| Formula | Theory | Remark | Result |
|---|---|---|---|
| amorphous Hf0.57Si0.43O1.66N0.226 | r2SCAN with HSE06's shift | a learned potential made the glass | theoretical Tauc gap 4.99 eV; refractive index at 633 nm 1.920 |
| amorphous 94.7ZrO2–5.3Al2O3 (mol%) | r2SCAN with HSE06's shift | a learned potential made the glass | theoretical Tauc gap 5.11 eV; refractive index at 633 nm 2.140 |
| amorphous Si25Ti13Al5Te57 oxide | r2SCAN with HSE06's shift | a learned potential made the glass | theoretical Tauc gap 3.91 eV; refractive index at 633 nm 1.973 |
| amorphous Si58Ca33Zr9 oxide | r2SCAN with HSE06's shift | a learned potential made the glass | theoretical Tauc gap 5.90 eV; refractive index at 633 nm 1.650 |
| amorphous Al30Si30Y26P14 oxide | r2SCAN with HSE06's shift | a learned potential made the glass | theoretical Tauc gap 6.49 eV; refractive index at 633 nm 1.656 |
| amorphous 72.8HfO2–15.6Y2O3–11.6SiO2 (mol%) | r2SCAN with HSE06's shift | a learned potential made the glass | theoretical Tauc gap 5.62 eV; refractive index at 633 nm 2.008 |
| amorphous As14Si6Se59S21 | r2SCAN with HSE06's shift | a learned potential made the glass; this method failed a lab check: Tauc gap, between like materials | theoretical Tauc gap 1.74 eV |
| amorphous Sb41Te59 | r2SCAN with HSE06's shift | a learned potential made the glass; this method failed a lab check: Tauc gap, between like materials | theoretical Tauc gap 0.662 eV |
| amorphous Si0.73Al0.27O0.693N0.781 | r2SCAN with HSE06's shift | a learned potential made the glass | theoretical Tauc gap 5.16 eV; refractive index at 633 nm 1.819 |
| amorphous 32.8Al2O3–31.1La2O3–36.1HfO2 (mol%) | r2SCAN with HSE06's shift | a learned potential made the glass | theoretical Tauc gap 5.55 eV; refractive index at 633 nm 1.941 |
| amorphous 25.2Ta2O5–47.3HfO2–22.9La2O3–4.6Al2O3 (mol%) | r2SCAN with HSE06's shift | a learned potential made the glass | theoretical Tauc gap 5.12 eV; refractive index at 633 nm 2.059 |
| amorphous Hf0.74Si0.26O1.581N0.279 | r2SCAN with HSE06's shift | a learned potential made the glass | theoretical Tauc gap 4.45 eV; refractive index at 633 nm 2.061 |
| amorphous Hf82Al10Mg8 oxide | r2SCAN with HSE06's shift | a learned potential made the glass | theoretical Tauc gap 5.53 eV; refractive index at 633 nm 2.047 |
| amorphous Sb32As27Te27S14 | r2SCAN with HSE06's shift | a learned potential made the glass; this method failed a lab check: Tauc gap, between like materials | theoretical Tauc gap 0.609 eV |
| amorphous Hf0.78Al0.22O1.446N0.296 | r2SCAN with HSE06's shift | a learned potential made the glass | theoretical Tauc gap 4.15 eV; refractive index at 633 nm 2.153 |
| amorphous Si0.62Ca0.32Y0.06O0.708N0.628 | r2SCAN with HSE06's shift | a learned potential made the glass | theoretical Tauc gap 4.78 eV; refractive index at 633 nm 1.843 |
| amorphous Hf0.5La0.39Si0.11O1.475N0.22 | r2SCAN with HSE06's shift | a learned potential made the glass | theoretical Tauc gap 4.20 eV; refractive index at 633 nm 2.102 |
| amorphous As33Ag20Se47 | r2SCAN with HSE06's shift | a learned potential made the glass; this method failed a lab check: Tauc gap, between like materials | theoretical Tauc gap 0.908 eV |
| amorphous 46.9HfO2–29.6ZrO2–13Ta2O5–10.5Nb2O5 (mol%) | r2SCAN with HSE06's shift | a learned potential made the glass | theoretical Tauc gap 4.50 eV; refractive index at 633 nm 2.161 |
| amorphous 58.7La2O3–41.3TiO2 (mol%) | r2SCAN with HSE06's shift | a learned potential made the glass | theoretical Tauc gap 4.73 eV; refractive index at 633 nm 2.112 |
| amorphous 51.8Al2O3–30Y2O3–18.2HfO2 (mol%) | r2SCAN with HSE06's shift | a learned potential made the glass | theoretical Tauc gap 5.91 eV; refractive index at 633 nm 1.827 |
| amorphous As31Ga17Te29Se23 | r2SCAN with HSE06's shift | a learned potential made the glass; this method failed a lab check: Tauc gap, between like materials | theoretical Tauc gap 1.01 eV |
| amorphous 75.8SnO2–24.2In2O3 (mol%) | r2SCAN with HSE06's shift | a learned potential made the glass | theoretical Tauc gap 2.07 eV; refractive index at 633 nm 2.118 |
| amorphous 54HfO2–46ZrO2 (mol%) | r2SCAN with HSE06's shift | a learned potential made the glass | theoretical Tauc gap 5.23 eV; refractive index at 633 nm 2.127 |